{"formula": "MgCdZn4O6", "sg": "P2/m, no. 10", "case": "under biaxial strain of -1.6% in the (001) plane", "xc": "HSE06@PBE", "theoretical minimum direct band gap [eV]": 2.791}
{"formula": "HfO2", "sg": "Pca21", "case": "+3% shear strain between [100] and [010]", "xc": "PBEsol", "⟨dNN⟩ [angstrom]": 2.058, "shortest O nearest-neighbour distance [angstrom]": 2.023, "longest O–X distance (X = first-shell neighbor) [angstrom]": 2.248}
{"formula": "VMnP", "sg": "P4/nmm, no. 129", "xc": "PBE", "average DOS within approximately ±0.2 eV of the Fermi level [states/eV per atom]": 0.771, "near-EF spin polarization [%]": -28.82, "largest atomic spin magnetic moment [μ_B]": 1.484}
{"formula": "GeSi2N4", "sg": "Pm, no. 6", "case": "under biaxial strain of -2.4% in the (001) plane", "xc": "PBEsol", "longest N–X distance (X = first-shell neighbor) [angstrom]": 1.822, "(001) out-of-plane strain [%]": 1.869}
{"formula": "ZrSi3C2Ge2", "sg": "R3m, no. 160", "case": "pressurized to 4 GPa", "xc": "GFN1-xTB (tight binding)", "volume per atom [Å^3/atom]": 16.6}
{"formula": "TlGaS2", "case": "two-dimensional crystal, in-plane εxx = εyy = +1%", "xc": "HSE06@PBE", "theoretical minimum direct band gap [eV]": 2.026}
{"formula": "alpha-SrMnO3", "sg": "P63/mmc, no. 194", "case": "under biaxial strain of -3% in the (0001) plane", "xc": "PBE", "remark": "not the ground state", "(0001) out-of-plane strain [%]": 1.564}
{"formula": "CdCl2", "sg": "R-3m", "case": "+1% biaxial strain in the (0001) plane", "xc": "PBE+D3(BJ)", "lattice parameter a [angstrom]": 3.895, "c-axis length [angstrom]": 17.40, "mass per unit volume [g/cm³]": 3.994, "⟨dNN⟩ [angstrom]": 2.660, "shortest Cd nearest-neighbour distance [angstrom]": 2.660, "longest Cd–X distance (X = first-shell neighbor) [angstrom]": 2.660, "measured": "unstrained CdCl2 (R-3m): density = 4.08 g/cm³; unstrained CdCl2 (hexagonal, R-3m): a = 3.854, c = 17.46 Å"}
{"formula": "Hf2Zr2CN3", "sg": "P-6m2, no. 187", "xc": "PET-OMat-S (machine-learned potential)", "polycrystalline shear modulus in the Voigt-Reuss-Hill approximation [GPa]": 110.9, "E_VRH [GPa]": 283.0, "C11 [GPa]": 384.3, "C12 [GPa]": 94.13, "C13 [GPa]": 120.4, "C33 [GPa]": 473.2}
{"formula": "Cd2CuTi", "sg": "P4/mmm, no. 123", "case": "pressurized to 16 GPa", "xc": "PBE", "average DOS within approximately ±0.2 eV of the Fermi level [states/eV per atom]": 1.117, "avg. Fermi velocity vF [10⁵ m/s]": 3.078}
{"formula": "α-PbO2", "sg": "Pbcn", "case": "+2% biaxial strain in the (100) plane, other dimensions held", "xc": "PBEsol", "strain-induced change in total energy [meV per atom]": 6.549, "half-trace of the in-plane stress tensor (compression negative) [GPa]": 4.210}
{"formula": "Pb2ZrTiO6", "sg": "Cm, no. 8", "xc": "mBJ", "me* [mₑ]": 1.18}
{"formula": "BaAl2SnO6", "sg": "R32", "xc": "MACE-MPA-0 (machine-learned potential)", "heat of formation [eV atom⁻¹]": -2.43}
{"formula": "Ta2VRu3Si3", "sg": "Amm2", "case": "on the lattice of Zr2VRu3Si3", "xc": "optB88-vdW", "net magnetization [μB per atom]": 0.14}
{"formula": "KCuTiN2", "sg": "P-4m2, no. 115", "case": "under biaxial strain of +1% in the (001) plane", "xc": "LDA", "lowest zone-center optical phonon frequency (negative if imaginary) [1/cm]": 99.70}
{"formula": "Sr2Au2SiGe", "sg": "Pmm2, no. 25", "xc": "PBEsol", "volume per atom [Å^3/atom]": 24.2}